According to PET-MAD-S 1.6 (machine-learned potential), Ga2InSb3 (11-20) (#156) (4.4 Å film) has a surface energy of 0.43 J/m². At the MACE-MPA-0+D3(BJ) (machine-learned potential) level, MgZn2O3 (010) (#44) (4.8 Å film) shows a surface energy of 1.31 J/m². At the SevenNet-0 (machine-learned potential) level, Ta2VN3 (10-11) (#189) (9.6 Å film) shows a surface energy of 1.19 J/m². According to PBE, wurtzite cuprous hydride (10-10) (7.3 Å film) (remark: doubtful: it includes the strain energy of another functional's geometry) has a surface energy of 0.59 J/m². According to PBEsol, InAl2P2As (11-20) (#156) (6.0 Å film) has a surface energy of 0.85 J/m². At the PBEsol+D3 level, zinc-blende gallium monophosphide (110) (9.6 Å film) shows a surface energy of 1.05 J/m². In the lab, it shows a surface energy of 1.9 J/m² (zinc-blende, (110) face). At the LDA level, ordered CoGa0.5Al0.5 (110) (#123) (6.0 Å film) (remark: doubtful: it includes the strain energy of another functional's geometry) shows a surface energy of 2.39 J/m². According to PET-MAD-S 1.6 (machine-learned potential), the (100) surface of YTeF (P4/nmm) (12.2 Å film) has a surface energy of 0.51 J/m². According to r2SCAN, Be2YN2Br (11-20) (#187) (7.8 Å film) (remark: doubtful: it includes the strain energy of another functional's geometry) has a surface energy of -0.03 J/m². According to PBE, tetragonal zirconium(IV) oxide (100) (5.4 Å film) has a surface energy of 1.57 J/m². In the lab, ZrO2 (tetragonal, P42/nmc) shows a mean surface energy of 0.9 J/m² (powder, nanostructure, surface enthalpy, nanocrystalline, area from XRD crystallite size, oxide melt solution calorimetry). According to PBE, the (110) surface of HfZr2Ti2N5 (I4/mmm) (4.5 Å film) has a surface energy of 1.35 J/m². At the optB88-vdW level, Sn4Ge3 (001) (#12) (18.4 Å film) (remark: doubtful: it includes the strain energy of another functional's geometry) shows a surface energy of 0.34 J/m². At the EAM (force field) level, the (0001) surface of hcp Ru (P63/mmc) (12.9 Å film) shows a surface energy of 3.03 J/m². According to PBEsol, the (11-20) surface of Mg3SSe2 (P3m1) (8.3 Å film) has a surface energy of 0.52 J/m². At the PBE level, ordered Cd0.8Hg0.2S (100) (#119) (4.2 Å film) shows a surface energy of 0.24 J/m². At the r2SCAN+rVV10 level, MnFeNi (110) (#107) (5.2 Å film) (remark: doubtful: it includes the strain energy of another functional's geometry) shows a surface energy of 1.57 J/m².